GGA-PBEsol predicts that B2 IrAl [Pm-3m] (+1% uniaxial strain along [110]) has a strain energy Es of 1.362 meV/atom and a tension-positive uniaxial stress of 3.199 GPa. CHGNet 0.3.0+D3(BJ) (machine-learned potential) predicts that 1T-SnSe2 [P-3m1] (+0.75% biaxial strain in the (10-10) plane) has a strain energy Es of 0.081 meV/atom and an average in-plane normal stress (+ tensile, − compressive) of 0.092 GPa. r²SCAN gives InCo2MnN [P4/mmm] (+1.6% uniaxial strain along [001]) (remark: doubtful) a strain energy Es of 2.918 meV/atom and a tension-positive uniaxial stress of 4.883 GPa. MACE-MPA-0 (machine-learned potential) predicts that GaCu2Ni3 [Cmmm] (+3% uniaxial strain along [001], other dimensions held) has a strain energy Es of 6.270 meV/atom and a tension-positive uniaxial stress of 5.559 GPa. r2SCAN+D3(BJ) predicts that C2H8ClN5O [P-1] (-4.5% uniaxial strain along [001], other dimensions held) has a strain energy Es of 3.561 meV/atom and a tension-positive uniaxial stress of -2.970 GPa. rev-vdW-DF2 gives hexagonal GeSb4Te7 [P-3m1] (+3% shear strain between [0001] and [1-100]) a strain energy Es of 3.186 meV/atom and a stress in shear of 1.098 GPa. r²SCAN gives AlGa3In2As6 [C222] (+3% biaxial strain in the (001) plane) a strain energy Es of 13.33 meV/atom and an average in-plane normal stress (+ tensile, − compressive) of 2.823 GPa. MACE-MPA-0 (machine-learned potential) predicts that SnIn5Ru6 [Cmmm] (+2% biaxial strain in the (001) plane) has a strain energy Es of 9.750 meV/atom and an average in-plane normal stress (+ tensile, − compressive) of 4.505 GPa. rev-vdW-DF2 predicts that Ti2Sn3S5Se5 [Cm] (+3% biaxial strain in the (001) plane) has a strain energy Es of 15.12 meV/atom and an average in-plane normal stress (+ tensile, − compressive) of 3.374 GPa. PET-OMat-S+D3(BJ) (machine-learned potential) gives SbS [P-3m1] (+1% biaxial strain in the (0001) plane, other dimensions held) a strain energy Es of 1.754 meV/atom and an average in-plane normal stress (+ tensile, − compressive) of 1.108 GPa. r²SCAN gives anatase TiO2 (+0.75% shear strain between [001] and [110]) a strain energy Es of 0.106 meV/atom and a stress in shear of 0.399 GPa. PET-MAD-S 1.6+D3(BJ) (machine-learned potential) gives Ge3Si3N8 [R3] (-0.75% biaxial strain in the (0001) plane) a strain energy Es of 2.062 meV/atom and an average in-plane normal stress (+ tensile, − compressive) of -4.318 GPa. MACE-MPA-0 (machine-learned potential) gives GaCuBeSe3 [Cc] (+1% biaxial strain in the (001) plane, other dimensions held) a strain energy Es of 2.005 meV/atom and an average in-plane normal stress (+ tensile, − compressive) of 1.507 GPa. MACE-MPA-0 (machine-learned potential) predicts that Bi2Zn2Ba [I4/mmm] (+1.5% uniaxial strain along [110], other dimensions held) has a strain energy Es of 0.893 meV/atom and a tension-positive uniaxial stress of 0.654 GPa. PET-OMAD-S (machine-learned potential) gives CdPb6S7 [I4/mmm] (+0.5% biaxial strain in the (001) plane) a strain energy Es of 0.517 meV/atom and an average in-plane normal stress (+ tensile, − compressive) of 0.656 GPa. r²SCAN gives AuPt2Sr6 [P-31m] (-1.2% biaxial strain in the (0001) plane) a strain energy Es of 1.798 meV/atom and an average in-plane normal stress (+ tensile, − compressive) of -0.604 GPa.